First-principles data

We ran BEEF-vdW on a (100) slab of NaPdTl₂F₆ (space group I4/mmm, No. 139) (slab thickness = 11.9 Å) and found that its work function is 5.76 eV.